Calculated properties

## Mn3AuN (Pm-3m), (111) surface
r2SCAN results
γ_surf: 1.86 J/m2

## AgSbTe (Pnma, no. 62), (210) slab
r²SCAN+rVV10 results
γ_surf: 0.42 J/m2